formula & symmetry & theory & result \\
\hline
Cs3SbSe4 & R3c & r²SCAN+rVV10 & total magnetic moment per atom 0.0 μ_B/atom \\
CaCu2Ga2 & I4/mmm & DFT (PBEsol) & ρ 5.93 g/cm^3; D(E_F) 0.44 per eV per atom \\
Co3In2S2 & R-3m & r2SCAN meta-GGA & ρ 7.03 g/cm^3; decomposition energy (negative if stable) 74 meV per atom; crystal binding energy relative to isolated atoms 3.88 eV/atom; D(E_F) 0.07 per eV per atom \\
Bi4O13Re2 & P2_1 & r2SCAN meta-GGA & theoretical minimum vertical gap between the valence and conduction bands 3.16 eV \\